Compound, Space group, Functional, Energy difference ΔE with respect to the P6422 phase [meV/atom]
trigonal SnO₂ (stannic oxide), P3₂21, DFT-PBEsol, -87.85
VSi2, I4/mmm, MACE-MPA-0 (machine-learned potential), 58.75